| crystal | case | functional | result |
|---|---|---|---|
| aqueous [Ru(NH3)2(OH)(H2O)3]²⁺ | octahedral, doublet | ωB97M-V/SMD//B3LYP-D4 with no outer waters | lowest Wiberg bond order from Ru to ammonia 0.47; highest Wiberg bond order from Ru to ammonia 0.48; WBI(Ru–OH) 0.78; lowest Ru–OH2 Wiberg bond index 0.26; maximum Ru–OH₂ Wiberg bond index 0.28 |
| [Ru(NH3)4(H2O)2]²⁺ in aqueous solution | octahedral, singlet | ωB97M-V/SMD//B3LYP-D4 with no outer waters | lowest Wiberg bond order from Ru to ammonia 0.36; highest Wiberg bond order from Ru to ammonia 0.43; Wiberg bond index between ruthenium and the aqua ligand 0.23 |